{"formula": "rutile stannic oxide", "sg": "P4₂/mnm", "case": "Sn vacancy (V_Sn), total magnetic moment 0 μB for q = 0 and 1 μB for q = -1, metastable configuration at q = 0", "xc": "DD-r2SCAN", "remark": "the same atoms are lower as another defect", "(0/-) acceptor level above the valence band [eV]": 1.71, "(0/-) acceptor level below the conduction band [eV]": 2.28}
{"formula": "organosilicate glass (SiCOH) with one methyl group to each Si (modelled as Si22C22O33H66)", "case": "reaction Si-CH3 + HBr → Si-Br + CH4 of one molecule with one Si-CH3 bond, at one 1.85 Å bond picked for a low product, with the attacked Si bonded to 2 O and 2 C, and the leaving C to 3 H and 1 Si at angles of 111°, 111° and 112° to the bond", "xc": "r2SCAN+rVV10", "remark": "this method missed its lab check on reaction energies; the glass is a bond-switching model", "Gibbs free energy of reaction at 25 °C with the byproduct released to the gas phase and each gas at 1 bar [eV]": -1.08, "Gibbs free energy of reaction at 400 °C with the byproduct released to the gas phase and each gas at 1 bar [eV]": -1.04, "Gibbs free energy of reaction at 900 °C with the byproduct released to the gas phase and each gas at 1 bar [eV]": -0.94}
{"formula": "perovskite-phase BaZrO₃ with 2 erbium substituted for zirconium and 1 oxygen vacancy for every 8 formula units", "case": "lowest-energy ordering among those sampled, stress-free, SG Pmm2, pseudocubic lattice parameters a ≤ b ≤ c, single domain at 0 K under clamped (fixed-strain) conditions", "xc": "r2SCAN+rVV10 with PBEsol's Born charges and ε∞", "remark": "this method missed its lab check; the cell is polar, so this may be a frozen ferroelectric's response", "average static dielectric constant": 39.7, "zero-frequency relative permittivity along a": 43.3, "static permittivity in the b direction": 37.3, "static dielectric constant along c": 38.4}
{"formula": "monoclinic zirconium dioxide", "sg": "P2₁/c", "case": "Co substituting for Zr (Co_Zr), charge +1, spin 2, about C1 symmetry, nucleus: Co with 6 O at 1.73 to 2.19 Å, part of the defect and with the most spin", "xc": "hybrid DFT (HSE06)", "remark": "transition-metal guests' couplings missed their lab check; a lower, rearranged state exists; the ground state is unsure; the orbital term is left out, and may be large", "isotropic hyperfine coupling constant of ⁵⁹Co [MHz]": -67.8, "⁵⁹Co dipolar hyperfine term A_dip (A∥ = A_iso + 2A_dip) [MHz]": 30.3}
{"formula": "RuTi", "sg": "Pm-3m", "case": "Si diffusion via vacancies, substituting for Ru, as a complex with a vacant Ru site", "xc": "DFT (r2SCAN)", "remark": "not checked against measurements; a structure wasn't relaxed in its final electronic state", "vacancy–solute binding energy, positive for attraction [eV]": 0.30}
{"formula": "tantalum mononitride", "sg": "P-62m", "case": "S interstitial migration, ground state S_N with the N atom pushed out, slow direction lying in (001)", "xc": "PBEsol + harmonic transition-state theory on rescaled r2SCAN geometries and vibrations", "remark": "not checked against measurements; the small cell strains the interstitial, raising its energy; the small cell strains the saddle, raising its energy; one saddle of the network is mostly a move of host atoms, with an assumed prefactor; a lower path may have been missed; most of the impurity would be trapped at vacancies, so a measured diffusivity would be lower", "log₁₀[D(100 °C)/(m² s⁻¹)]": -76.2, "log₁₀[D(400 °C)/(m² s⁻¹)]": -45.1, "log₁₀[D(800 °C)/(m² s⁻¹)]": -30.7, "diffusion Ea (local Arrhenius slope, 400 °C) [eV]": 5.16, "log10 D0 (D0 in m²/s, T = 400 °C)": -6.5}
{"formula": "amorphous Ga-Zn mixed oxide with a molar Ga-to-Zn ratio of 1:2", "case": "Ga atom (bonded to 4 O; 3.03 Å from the defect) at an O vacancy holding two H (charge +2; as one H on metal and a hydroxyl; the missing O was bonded to 1 Ga and 3 Zn; nearest metals Zn at 1.7 Å, Zn at 2.0 Å, Zn at 2.9 Å, Ga at 3.0 Å and Zn at 3.1 Å)", "xc": "HSE06 on r2SCAN geometries", "remark": "such values missed their lab check; a learned potential made the glass; includes a lasting rearrangement of the glass", "C_Q(⁷¹Ga) [MHz]": 17.2}
{"formula": "hydrolysis of the Si–Si bond in the SiGe cluster model SiF₃-Si(GeH₃)₃ in aqueous solution", "case": "neat H₂O, associative path, 3 added explicit H₂O", "xc": "ωB97M-V/C-PCM//B3LYP-D4", "remark": "this method missed its lab check; the change with temperature is unreliable", "log10 of the pseudo-first-order Eyring rate constant per bond in s⁻¹ at 80 °C in pure water": -2.3, "log10 of the pseudo-first-order Eyring rate constant per bond in s⁻¹ at 160 °C in pure water": -1.2}
{"formula": "trigonal LN", "case": "Er substituting for Li (Er_Li)", "xc": "DFT (r2SCAN)", "number of unpaired electrons outside 4f shells in charge state +2": 0.0, "number of unpaired electrons outside 4f shells in charge state +1": 1}
{"formula": "As substituting for the Si of a Si dangling bond with three N back-bonds near the interface of Si₃N₄ on the polar faces of GaN", "case": "Si₃N₄/GaN interface #2 (N-polar, (000-1)), 1.0 Å on the amorphous Si₃N₄ side", "xc": "HISS", "remark": "one site in one model; not checked against measurements", "passivation reaction energy (negative if exothermic) exchanging atoms with grey As and Si (Fermi level at mid-gap of GaN) [eV]": 2.57}
{"formula": "wurtzite gallium(III) nitride", "case": "Sc–Si defect pair (Sc_Ga–Si_Ga), charge +1, atom: Si with 4 N at 1.75 to 1.79 Å, part of the defect", "xc": "r2SCAN ΔSCF", "remark": "such values missed their lab check; the frozen core may make Si's shifts 10 to 20% too large", "Si 2p core-level binding energy shift relative to substitutional Si on the Ga site in charge state +1 [eV]": -0.09, "initial-state term of ΔEB(Si 2p) (reference: Si on the Ga site, defect charge +1) [eV]": -0.09, "final-state screening term in ΔEB(Si 2p) relative to Si_Ga(q = +1) [eV]": 0.00}
{"formula": "amorphous indium gallium zinc oxide with an atomic ratio of In:Ga:Zn = 5:1:3", "case": "O atom (bonded to 3 In and 1 Zn; 3.52 Å from the defect) at two interstitial H from a split H2 (charge 0; as one H on metal and a hydroxyl; the metals nearest to either H are Zn at 1.7 Å, Zn at 2.0 Å, In at 2.5 Å, In at 2.6 Å and In at 2.6 Å)", "xc": "DFT (r2SCAN)", "remark": "not checked against measurements; a learned potential made the glass; with the core hole its sign may differ", "O 1s XPS binding energy shift (initial-state approximation) referenced to the mean of all O sites in the defect-free film [eV]": 0.42, "defect-induced initial-state shift in the O 1s binding energy of the same atom [eV]": 0.06}
{"formula": "α-quartz SiO₂(0001) after exchange of 2.8 O/nm² for Cl at a Cl:O ratio of 2:1, starting from the bare siloxane termination", "case": "periodic surface cell, 1.44 nm² in area", "xc": "HSE06//r2SCAN+rVV10", "remark": "a rebuilt layer, which a real surface needn't reach", "valence band maximum of the slab's upper half relative to vacuum [eV]": -9.10, "CBM of the slab's upper half vs. vacuum [eV]": -1.56}
{"formula": "6-layer stack of BN in Ab Ca Ab Ca Ab Bc stacking", "case": "stacking sequence read from the bottom up, capital letters denote anions", "xc": "rev-vdW-DF2 with spin-orbit coupling", "remark": "not checked against measurements", "fraction of the VBM state localized on layer 6 from the bottom [%]": 0.00, "CBM at M vs. vacuum (top surface) [eV]": -1.580, "CBM weight on layer 1 from the bottom [%]": 0.00, "CBM weight on layer 2 from the bottom [%]": 0.00, "CBM weight on layer 3 from the bottom [%]": 7, "CBM weight on layer 4 from the bottom [%]": 20}
{"formula": "amorphous In-Zn mixed oxide with a molar In-to-Zn ratio of 1:3", "case": "O atom (bonded to 1 In and 3 Zn at 1.94 to 2.16 Å), non-defective cell, melt-quench realization 6", "xc": "HSE06 on r2SCAN geometries", "remark": "such values missed their lab check; a learned potential made the glass", "electric quadrupole coupling constant C_Q of the O-17 nucleus [MHz]": -1.62}
{"formula": "amorphous Ga-Zn mixed oxide with a molar Ga-to-Zn ratio of 1:5", "case": "O atom (bonded to 1 Ga and 3 Zn; to 3 Zn without the defect; 3.78 Å from the defect) at interstitial H (charge -1; as a hydroxyl; nearest metals Zn at 2.4 Å, Zn at 2.5 Å, Zn at 2.6 Å, Zn at 2.6 Å and Zn at 2.8 Å)", "xc": "DFT (r2SCAN)", "remark": "not checked against measurements; a learned potential made the glass; it may ionize in a larger cell; metals trap two of the electrons, and in HSE06 such forms are almost never as stable as charge +1; includes a lasting rearrangement of the glass; without the cell's charged background, about 0.2 eV higher per unit of positive charge; with the core hole its sign may differ", "O 1s XPS binding energy shift (initial-state approximation) referenced to the mean of all O sites in the defect-free film [eV]": 0.21, "defect-induced initial-state shift in the O 1s binding energy of the same atom [eV]": 1.13}
{"formula": "amorphous indium gallium zinc oxide with an atomic ratio of In:Ga:Zn = 3:2:1", "case": "Zn atom (bonded to 3 O; to 4 O without the defect; 2.86 Å from the defect) at an O vacancy (charge +2; the missing O was bonded to 1 In, 2 Ga and 1 Zn; nearest metals In at 2.3 Å, Ga at 2.3 Å, Ga at 2.4 Å, Zn at 2.9 Å and Ga at 3.0 Å)", "xc": "DFT (r2SCAN)", "remark": "such values missed their lab check; a learned potential made the glass", "⁶⁷Zn NQCC (C_Q) [MHz]": 44.1, "EFG asymmetry parameter η": 0.50}
{"formula": "trimolybdenum silicide", "sg": "Pm-3n", "case": "Cr₃Si-type, uniaxial tension along [100], other stress components relaxed", "xc": "RPBE", "remark": "not checked against measurements; in r2SCAN an instability sets in before the peak", "engineering strain at the peak of the tensile stress–strain curve [%]": 32.5}
{"formula": "amorphous In-Ga-Zn oxide (In:Ga:Zn = 2:3:1)", "case": "O atom (neighbours In at 2.05 Å (which has 5 O), In at 2.16 Å (5 O), In at 2.17 Å (6 O)), defect-free, quenched sample 8, 1 eV broadening, energy scale calibrated to ZnO's measured peak", "xc": "r2SCAN with half a core hole", "remark": "such values missed their lab check; a learned potential made the glass", "onset energy of the oxygen K-edge NEXAFS spectrum at the 0.25 Mb level [eV]": 531.09, "center of mass of the O K-edge XAS spectrum between 528 and 548 eV [eV]": 537.98, "1st peak energy in O K-XANES (of 3 peaks) [eV]": 532.7, "photon energy of O K-edge absorption peak 2 of 3 [eV]": 538.3, "position of the 3rd of 3 oxygen K-edge X-ray absorption peaks [eV]": 540.3}
{"formula": "clean AlAs(001) c(4×4)β", "case": "reaction In(CH3)3(g) → In(CH3)2* + CH3* (dissociative adsorption) at the two atoms of one dimer (bare As and bare As), middle dimer of its block, 1.28 nm² cell", "xc": "r2SCAN+rVV10", "remark": "this method missed its lab check on barriers; other bonds change too; the saddle covers only part of the step", "energy barrier relative to the adsorbed reactants [eV]": 0.95, "energy of the transition state with respect to the infinitely separated reactants [eV]": 0.34}
{"formula": "beta-gallium(III) oxide", "sg": "C2/m", "case": "Se substituting for O (Se_O), off-site Se on a threefold O site with two octahedral Ga neighbors, q = +2, 1×10²⁰ cm⁻³ defects, no phonon scattering by free carriers, averaged over crystal directions", "xc": "PBEsol (partly with r2SCAN force constants) + T-matrix and Boltzmann transport", "remark": "the same calculation in r2SCAN missed its lab check on dopants that give free carriers; the defect's scattering is probably a little low", "lattice thermal conductivity κL at room temperature for a boundary mean free path of 20 nm [W/m·K]": 4.60, "lattice thermal conductivity κL at room temperature for a boundary mean free path of 100 nm [W/m·K]": 6.73, "lattice thermal conductivity κL at room temperature for a boundary mean free path of 1000 nm [W/m·K]": 9.63}
{"formula": "amorphous In-Ga mixed oxide with a molar In-to-Ga ratio of 1:5", "case": "O atom (bonded to 3 Ga; 2.75 Å from the defect) at interstitial H (charge -1; as a hydroxyl; nearest metals Ga at 2.3 Å, Ga at 2.5 Å, Ga at 2.6 Å, Ga at 2.7 Å and Ga at 2.9 Å)", "xc": "DFT (r2SCAN)", "remark": "such values missed their lab check; a learned potential made the glass; metals trap two of the electrons, and in HSE06 such forms are almost never as stable as charge +1; includes a lasting rearrangement of the glass", "electric quadrupole coupling constant C_Q of the O-17 nucleus [MHz]": 6.60, "EFG asymmetry parameter η": 0.20}
{"formula": "Si(100)-(2×1) surface with every surface dimer terminated by one F per atom", "case": "etch step (*Si)2(*SiF)SiF + HF(g) → (*Si)2SiF2 + *SiHF (HF breaking the Si-Si dimer bond), periodic surface cell, 1.18 nm² in area", "xc": "ωB97M-V//r2SCAN+rVV10 with a CCSD(T) cluster correction", "remark": "r2SCAN+rVV10 missed its lab check on barriers", "activation barrier relative to the adsorbed state [eV]": 1.82}
{"formula": "bilayer of H-MoSeTe (Se-Mo-Te from the bottom) in AbA CaC stacking", "case": "stacking sequence read from the bottom up, capital letters denote anions", "xc": "rev-vdW-DF2", "remark": "not checked against measurements", "potential step ΔV (upper minus lower vacuum) [mV]": 1329.2, "interlayer shear phonon frequency with the layers treated as rigid [cm-1]": 15.5, "rigid-layer breathing mode frequency [cm-1]": 27.2}
{"formula": "tantalum disilicide", "sg": "P6₂22", "case": "S interstitial migration, parallel to [001], the direction of highest diffusivity, at equilibrium S replaces one Si and pushes it off its site", "xc": "RPBE + harmonic transition-state theory on rescaled r2SCAN geometries and vibrations", "remark": "not checked against measurements; one saddle of the network is mostly a move of host atoms, with an assumed prefactor; most of the impurity would be trapped at vacancies, so a measured diffusivity would be lower; reaching this path from the most stable site may cost more", "log₁₀[D(100 °C)/(m² s⁻¹)]": -15.0, "log₁₀[D(400 °C)/(m² s⁻¹)]": -11.6, "log₁₀[D(800 °C)/(m² s⁻¹)]": -10.0, "diffusion Ea (local Arrhenius slope, 400 °C) [eV]": 0.57, "log10 D0 (D0 in m²/s, T = 400 °C)": -7.3}
{"formula": "interstitial O near the interface of HfO2 on Ge(001)", "case": "7.2 Å into the Ge from interface 2, the lower (001) face of Ge against HfO2, bonded to 2 Ge at charge 0, Fermi level at the VBM of Ge, against O2 molecules", "xc": "DFT (r2SCAN)", "remark": "one site in one model; not checked against measurements", "defect formation energy in charge state 0 [eV]": -1.40}
{"formula": "interstitial F in the subsurface region of the Al-terminated γ-TiAl (110) surface", "case": "indices of the four-atom cell, the most weakly bound atom of an adsorbed layer of 4.4 F atoms/nm² (3 per cell), with the others left on the surface, most stable site 2.15 to 5 Å deep", "xc": "rev-vdW-DF2", "height of the fluorine atom over the uppermost atoms of the pristine surface [Å]": -2.77, "F–Al NN distance [Å]": 1.87, "F–Ti NN distance [Å]": 2.14, "d(F–F) to the nearest other atom of the adlayer [Å]": 5.09, "Bader charge of the fluorine atom [e]": -0.99}
{"formula": "amorphous HfSiO₄ network", "case": "reaction Hf-O + H2S → Hf-SH + H-O of one molecule with one Hf-O bond, single site chosen for a low-energy product: bond length 1.97 Å, Hf under attack with 6 O neighbors, departing O with 2 Hf neighbors and a bond angle of 107°", "xc": "rev-vdW-DF2 on r2SCAN+rVV10 geometries", "remark": "barely checked against measurements; a learned potential made the glass; other bonds change too; probably about 0.2 eV too low, to judge by coupled cluster on molecules; the search is unsure in glasses with a metal; includes the molecule's move from another atom, where it may react more easily; the attacked bond doesn't fully break", "activation energy relative to the molecule's lowest-energy state next to the bond [eV]": 0.93}
{"formula": "single In atom adsorbed on Rh(111)", "xc": "RPBE", "remark": "the same calculation in r2SCAN+rVV10 missed its lab check on barriers", "adatom migration barrier for hopping in the most favourable direction [eV]": 0.052}
{"formula": "wurtzite zinc(II) oxide", "case": "N substituting for O (N_O), neutral charge state with 1 unpaired electron", "xc": "DFT (PBEsol)", "remark": "sensitive to a small gap between the defect's levels", "smallest eigenvalue of the on-site force-constant matrix of N [eV/Å²]": 12.9, "middle eigenvalue of the on-site force-constant matrix of N [eV/Å²]": 14.5, "on-site IFC of N (stiffest axis) [eV/Å²]": 14.6}
{"formula": "amorphous Ga-Zn mixed oxide with a molar Ga-to-Zn ratio of 5:1", "case": "Zn atom (bonded to 4 O; to 5 O without the defect; 3.73 Å from the defect) at interstitial H (charge +1; as a hydroxyl; nearest metals Ga at 2.5 Å, Ga at 2.5 Å, Ga at 2.8 Å, Zn at 3.1 Å and Zn at 3.3 Å)", "xc": "LAK on r2SCAN geometries", "remark": "such values missed their lab check; a learned potential made the glass", "⁶⁷Zn NQCC (C_Q) [MHz]": 22.4}
{"formula": "gaseous GaCl2Br", "case": "name: bromodichlorogallium", "xc": "G0W0@ωB97X-D3(BJ)//ωB97X-D3(BJ)", "vertical ionization energy from occupied level 1 (counted from the HOMO, degenerate levels as one) [eV]": 11.5}